Simulation summary

compound	symmetry	case	theory	result
Ba$_2$BiO$_6$Ta	P4/mmm	16 GPa	DFT (PBE)	a-axis length 4.176 Å; length of lattice vector c 8.354 Å; ρ 8.668 g/cc; mean nearest-neighbour distance 2.208 Å; distance from oxygen to the closest atom in its first coordination shell 1.911 Å; longest O–neighbour distance in the first coordination sphere 2.088 Å
Al$_3$As$_4$B	Pm	-	B3LYP	theoretical electronic band gap 1.8 eV
AlIn$_5$N$_6$	Cm	+1.5% [100] uniaxial strain	GFN1-xTB (tight binding)	cell volume per atom 17 Å³ per atom
HfTi2VSe8	P2	-	DFT (PBE)	electronic density of states near the Fermi level (within about 0.4 eV) 0.417 states/eV per atom; spin polarization around the Fermi energy 59.69 %; largest single-site spin moment (m$_{max}$) 1.174 μ_B